{"compound": "tetragonal Rh-Pd-Sn compound RhPd2Sn", "space_group": "P4/mmm", "system": "lattice fixed to that of RhNi2Sn", "method": "DFT (PBEsol)", "remark": "without LO-TO splitting", "ω_max(Γ) [1/cm]": 303}
{"compound": "tetragonal Ti-Mo-Ga compound Ti2MoGa", "space_group": "P4/mmm", "method": "hybrid DFT (HSE06)", "remark": "without LO-TO splitting", "ω_max(Γ) [1/cm]": 312}